When [GeF4(H2O)2](aq) (octahedral, singlet) is calculated with B3LYP-D4/C-PCM with no outer waters, the d_min(Ge–F) is 1.784 Å, the greatest distance from Ge to a bonded F atom is 1.789 Å and the length of the Ge–O(aqua) bond is 2.029 Å.